| formula | space group | case | method | remark | result |
|---|---|---|---|---|---|
| alpha-Al2O3 | R-3c | Tc on Al's site, net spin 2 μB at charge +2 and 3 μB at charge +1 | HISS | - | mass-weighted displacement ΔQ between the charge states (+2/+1) 1.12 amu^½ Å; largest displacement of an atom between the charge states (+2/+1) 0.13 Å |
| near-interfacial O_i defect in an a-HfO₂/a-InGa₃Zn₂O₈ stack | - | 0.1 Å inward from interface 2 in amorphous HfO₂, bonded to 1 In + 2 O at q = +2 and to 2 Ga + 1 In + 1 Zn at q = -2 | HSE06 | one site in one model; the glass itself may hold the carrier; the defect moves or rebonds away from this site; this method missed its lab check; includes rebonding | mass-weighted displacement ΔQ between the charge states (0/-2) 23.1 amu^½ Å |
| HfZrO4 | Pc | interstitial N, net spin 0 μB at charge -1 and 1 μB at charge -2 | DD-r²SCAN | one charge is never the lowest (negative U) | mass-weighted displacement ΔQ between the charge states (-1/-2) 3.46 amu^½ Å; largest displacement of an atom between the charge states (-1/-2) 0.41 Å |
| 3C-CSi | - | native C interstitial, total magnetic moment 0 μB for q = +2 and 1 μB for q = +1 | HISS | - | mass-weighted displacement ΔQ between the charge states (+2/+1) 1.09 amu^½ Å; largest displacement of an atom between the charge states (+2/+1) 0.08 Å |
| wurtzite GaN | P63mc | Al on Ga's site next to a vacancy of Ga, net spin 2 μB at charge -1 and 1 μB at charge -2 | HISS | - | mass-weighted displacement ΔQ between the charge states (-1/-2) 1.68 amu^½ Å; largest displacement of an atom between the charge states (-1/-2) 0.10 Å |
| α-quartz O₂Si | - | Ge–C defect pair (Ge_Si–C_Si), total magnetic moment 1 μB for q = +1 and 0 μB for q = 0 | DD-r²SCAN | - | mass-weighted displacement ΔQ between the charge states (+1/0) 6.38 amu^½ Å; largest displacement of an atom between the charge states (+1/0) 0.76 Å |
| β-N₄Si₃ | P6₃/m, No. 176 | vacancy–Al defect pair (V_N–Al_Si), 3-fold Si-coordinated N site, mean distance 1.73 Å, total magnetic moment 0 μB for q = +2 and 1 μB for q = +1 | HISS | one charge is never the lowest (negative U) | mass-weighted displacement ΔQ between the charge states (+2/+1) 3.86 amu^½ Å; largest displacement of an atom between the charge states (+2/+1) 0.52 Å |
| beta-Ga₂O₃ | C2/m, No. 12 | Pd substituting for Ga, 6-fold O-coordinated Ga site, mean distance 2.00 Å, total magnetic moment 0 μB for q = +1 and 1 μB for q = 0 | r²SCAN | - | mass-weighted displacement ΔQ between the charge states (+1/0) 1.85 amu^½ Å; largest displacement of an atom between the charge states (+1/0) 0.22 Å |